With r2SCAN+SOC, we obtain for La2Os4GaCu3C2 in I4mm (remark: doubtful: it includes the strain energy of another functional's geometry) a ΔE_mix vs. P4/mmm LaOs2Ga2C and P4/mmm LaOs2Cu2C of -32.72 meV atom⁻¹.